Calculated properties

Q: What does DFT (r2SCAN) give for B2 TiRu(1 1 0) (10.9 Å slab)?
A: The density of electronic states g(E) within roughly 0.2 eV on either side of the Fermi level is 0.640 states/eV per atom.

Q: What does DFT (LDA) give for TaWS2Te2 (Cm)?
A: The density of electronic states g(E) within roughly 0.2 eV on either side of the Fermi level is 0.667 states/eV per atom.

Task: estimate the DFT (PBE) result for a (010)-oriented slab of TiSi (approximately 7 Å thick, with Al on the outermost Si sites).
Answer: density of electronic states g(E) within roughly 0.2 eV on either side of the Fermi level 0.907 states/eV per atom

Task: estimate the DFT (LDA) result for cubic Mn₃Ga (No. 225) (remark: not the ground state; doubtful: the cells may be in different spin or electronic states, so their differences needn't come from the stated change).
Answer: density of electronic states g(E) within roughly 0.2 eV on either side of the Fermi level 1.766 states/eV per atom

Q: What does DFT (PBEsol) give for TiMg(1 1 0) (No. 221) (14.1 Å slab)?
A: The density of electronic states g(E) within roughly 0.2 eV on either side of the Fermi level is 1.387 states/eV per atom.

Task: estimate the revPBE result for 1T-TaS₂.
Answer: density of electronic states g(E) within roughly 0.2 eV on either side of the Fermi level 0.469 states/eV per atom and average Fermi velocity 5.555 10⁵ m/s

Q: What does DFT (PBE) give for HfTiSi₄(0 0 1) (No. 13) (6.3 Å slab)?
A: The density of electronic states g(E) within roughly 0.2 eV on either side of the Fermi level is 0.436 states/eV per atom.

Task: estimate the DFT (PBE) result for TiRuNiAl (No. 99).
Answer: density of electronic states g(E) within roughly 0.2 eV on either side of the Fermi level 0.370 states/eV per atom and average Fermi velocity 3.715 10⁵ m/s

Task: estimate the DFT (PBE) result for the (110) surface of TiGeSi (F222) (6.3 Å film).
Answer: density of electronic states g(E) within roughly 0.2 eV on either side of the Fermi level 0.504 states/eV per atom

Task: estimate the AM05 result for MnP-type PtGe (Pnma).
Answer: density of electronic states g(E) within roughly 0.2 eV on either side of the Fermi level 0.239 states/eV per atom

Task: estimate the DFT (PBE) result for the (100) surface of CoNiB2 (P21/m) (7.4 Å film).
Answer: density of electronic states g(E) within roughly 0.2 eV on either side of the Fermi level 0.706 states/eV per atom

Task: estimate the r2SCAN+SOC result for TiTaAl₄(0 1 0) (No. 38) (3.9 Å slab).
Answer: density of electronic states g(E) within roughly 0.2 eV on either side of the Fermi level 0.543 states/eV per atom

Task: estimate the WC result for Fe₂CoNi(1 0 0) (No. 51) (5.3 Å slab).
Answer: density of electronic states g(E) within roughly 0.2 eV on either side of the Fermi level 1.186 states/eV per atom, spin polarization near E_F -61.98 % and maximum local spin moment 2.869 μ_B

Q: What does vdW-DF-cx give for PtGe₂(1 1 0) (No. 58) (12.7 Å slab)?
A: The density of electronic states g(E) within roughly 0.2 eV on either side of the Fermi level is 0.352 states/eV per atom.

Q: What does DFT (PBEsol) give for CuAl₃(1 1 1) (No. 221) (11.2 Å slab)?
A: The density of electronic states g(E) within roughly 0.2 eV on either side of the Fermi level is 0.379 states/eV per atom.

Task: estimate the AM05 result for CoPdSi2 (P21/m).
Answer: density of electronic states g(E) within roughly 0.2 eV on either side of the Fermi level 0.324 states/eV per atom

Q: What does DFT (r2SCAN) give for a 2D sheet of HfZrVTe₆ (No. 8) (1 layer thick)?
A: The density of electronic states g(E) within roughly 0.2 eV on either side of the Fermi level is 0.343 states/eV per atom, the spin polarization near E_F is 49.00 % and the maximum local spin moment is 1.834 μ_B.

Q: What does rev-vdW-DF2 give for MgAg₂Al(1 1 0) (No. 225) (6.9 Å slab)?
A: The density of electronic states g(E) within roughly 0.2 eV on either side of the Fermi level is 0.352 states/eV per atom.

Task: estimate the DFT (PBEsol) result for Sr₂N(112̄0) (No. 166) (9.6 Å slab).
Answer: density of electronic states g(E) within roughly 0.2 eV on either side of the Fermi level 0.413 states/eV per atom

Task: estimate the DFT (PBEsol) result for Zr₂CSe (No. 166).
Answer: density of electronic states g(E) within roughly 0.2 eV on either side of the Fermi level 0.297 states/eV per atom and average Fermi velocity 3.637 10⁵ m/s

Task: estimate the vdW-DF-cx result for InGaBi₂ (No. 115) (remark: doubtful).
Answer: density of electronic states g(E) within roughly 0.2 eV on either side of the Fermi level 0.246 states/eV per atom

Task: estimate the DFT (PBE) result for Sc₂V(112̄0) (No. 187) (7.0 Å slab).
Answer: density of electronic states g(E) within roughly 0.2 eV on either side of the Fermi level 1.165 states/eV per atom, spin polarization near E_F -23.99 % and maximum local spin moment 2.776 μ_B

Q: What does DFT (PBEsol) give for a (001)-oriented slab of WMo (~13 Å slab cut parallel to {110} of the cubic parent structure, with Ta occupying the outermost Mo sites) (remark: doubtful: the average over energy may be far from the value at the Fermi level itself, and can even change the other way)?
A: The density of electronic states g(E) within roughly 0.2 eV on either side of the Fermi level is 0.705 states/eV per atom.

Q: What does PBEsol+D3(BJ) give for Ga₂CO(112̄0) (No. 156) (9.9 Å slab)?
A: The density of electronic states g(E) within roughly 0.2 eV on either side of the Fermi level is 0.075 states/eV per atom.